{"formula": "tetragonal Sc3GeS2 (001)", "sg": "I4/mmm, No. 139", "xc": "r2SCAN", "ΔE_ads of undissociated H2 at the r²SCAN level [eV]": -0.12}
{"formula": "triclinic SrZr(PO4)2 (001)", "sg": "P-1, No. 2", "xc": "r2SCAN", "ΔE_ads of undissociated H2 at the r²SCAN level [eV]": -0.11}